gaseous Mo(CO)4(PF3), name: tetracarbonyl(trifluorophosphine)molybdenum by ωB97X-D3(BJ) -> minimum center–ligand bond length r(Mo–C) 1.935 Å, longest centre–ligand distance r$_{max}$(Mo–C) 2.060 Å, molybdenum–phosphorus distance 2.333 Å, smallest carbon–molybdenum–carbon angle 88 degrees, largest ∠C–Mo–C 178 degrees, smallest ∠(C–Mo–P) 86 degrees